- CdI2-type HfTe$_2$, $\mathrm{Ta_{Hf}}$ center, 1-in-9 replacement: rVV10 average DOS within approximately ±0.4 eV of the Fermi level 0.346 states/eV per atom
- D022 VPt$_3$ [I4/mmm], $\mathrm{Zr_{Pt}}$ center (site 2 of 2), 1-in-27 replacement: HISS average DOS within approximately ±0.4 eV of the Fermi level 0.437 states/eV per atom, spin polarisation near the Fermi level 24.67 %, total magnetic moment per cell 14.65 μ_B, largest on-site spin moment 2.060 μ_B
- A15 Mo$_3$Ir: BLYP average DOS within approximately ±0.4 eV of the Fermi level 1.220 states/eV per atom
- Pt$_5$Ga$_3$ [Pbam]: LDA (VWN) average DOS within approximately ±0.4 eV of the Fermi level 0.303 states/eV per atom
- D022 NbAl$_3$ [I4/mmm], $\mathrm{Bi_{Nb}}$ center, 1-in-9 replacement: OFR2 average DOS within approximately ±0.4 eV of the Fermi level 0.313 states/eV per atom
- PtPd$_2$Al [Fmmm], neutral $\mathrm{Al_{Pd}}$ center (12-fold site), 32-atom supercell: HISS average DOS within approximately ±0.4 eV of the Fermi level 0.287 states/eV per atom
- Pd$_7$SnSb$_2$ [I4/mmm], neutral $\mathrm{Pd_{i}}$ center, 30-atom supercell: DFT (PBEsol) average DOS within approximately ±0.4 eV of the Fermi level 0.361 states/eV per atom
- Y$_2$NiZn$_7$ [P-4m2], neutral $\mathrm{Ni_{Zn}}$ center (site 5 of 5), 30-atom supercell: r²SCAN+rVV10 average DOS within approximately ±0.4 eV of the Fermi level 0.545 states/eV per atom
- NiCu$_{15}$ [P-6m2], neutral $\mathrm{V_{Cu}}$ center (site 3 of 5), 48-atom supercell: DFT (PBEsol) average DOS within approximately ±0.4 eV of the Fermi level 0.380 states/eV per atom
- TaS2 [R-3m], Pb substituting for Ta, 1 in 8: GAM average DOS within approximately ±0.4 eV of the Fermi level 0.470 states/eV per atom
- In$_2$Al$_2$N$_3$P [P3m1], neutral $\mathrm{V_{Al}}$ center (site 1 of 2), 32-atom supercell: r²SCAN+SOC average DOS within approximately ±0.4 eV of the Fermi level 0.194 states/eV per atom
- Nb$_4$WGe$_3$ [C2/c], neutral $\mathrm{V_{Ge}}$ center (next to 8 Nb and 2 W), 32-atom supercell: r2SCAN meta-GGA average DOS within approximately ±0.4 eV of the Fermi level 0.541 states/eV per atom
- RuPt$_2$Ni$_2$Al$_5$ [P4mm], $\mathrm{Sn_{Al}}$ center (site 2 of 5), 20% Sn substitution: DFT-LDA average DOS within approximately ±0.4 eV of the Fermi level 0.410 states/eV per atom
- MgCuIn$_4$ [I4/mcm], $\mathrm{Li_{Mg}}$ center, 1-in-4 replacement: r²SCAN+rVV10 (remark: doubtful) average DOS within approximately ±0.4 eV of the Fermi level 0.288 states/eV per atom
- Ba$_2$AgGa$_4$Ge$_3$ [C222], $\mathrm{Zn_{Ga}}$ center (site 1 of 3), 1-in-12 replacement: HSE06 hybrid DFT average DOS within approximately ±0.4 eV of the Fermi level 0.278 states/eV per atom
- Mg3LaAl8 [P3m1]: DFT-LDA average DOS within approximately ±0.4 eV of the Fermi level 0.409 states/eV per atom